First-principles data

When the gas-phase oxidative addition Pt(CH3)2(cod) + SiH2Cl2 → PtH(SiHCl2)(CH3)2(cod) (cod: 1,5-cyclooctadiene) is calculated with transition-state theory with Eckart tunneling on ωB97M-V//ωB97X-D3(BJ) (remark: this method missed its lab check on rates; may be far slower at low pressure), the decadic logarithm of the fraction of reactive collisions in the infinite-pressure limit at 100 °C is -13.1, the decadic logarithm of the fraction of reactive collisions in the infinite-pressure limit at 200 °C is -11.8, the decadic logarithm of the fraction of reactive collisions in the infinite-pressure limit at 300 °C is -10.9 and the decadic logarithm of the fraction of reactive collisions in the infinite-pressure limit at 400 °C is -10.2. When a 3-layer stack of WSi2N4 in AbBcBbA BcCaCcB CaAbAaC stacking (site letters run upward through the stack, cations lowercase and anions uppercase) is calculated with HSE06 on r²SCAN+rVV10 geometries (remark: not checked against measurements), the vacuum-aligned VBM at Γ (upper-side vacuum) is -5.291 eV, the layer 1 character of the valence-band maximum (bottom layer = 1) is 90 %, the layer 2 character of the valence-band maximum (bottom layer = 1) is 9 %, the layer 3 character of the valence-band maximum (bottom layer = 1) is 0.00 %, the vacuum-aligned CBM at K (top-side vacuum reference) is -2.825 eV and the wavefunction weight on layer 1 from the bottom at the conduction band edge Ec is 0.00 %. When a Ge–C defect pair (Ge_Si–C_Si) in β-trisilicon tetranitride (P63/m, No. 176) (charge +1, C1 symmetry, atom: the defect's C, with 3 N as neighbours) is calculated with DFT-r2SCAN, the largest wavenumber from the one-atom partial Hessian (rest of the lattice frozen) is 1090 1/cm, the ν̃_E (intermediate-stiffness axis, all other atoms fixed) is 1051 1/cm and the single-atom vibrational frequency in the softest direction with all other atoms frozen is 601 1/cm. When EtOH adsorbed on amorphous InGaZnO4 with 6.9 OH per nm² (adsorbed without dissociation, 0.86/nm²) is calculated with HSE06-D3//r²SCAN+rVV10 (remark: not checked against measurements; one small patch, and a learned potential made the glass; the surface is metastable, as it has a lower form), the energy of adsorption, negative when adsorption is favorable is -1.00 eV.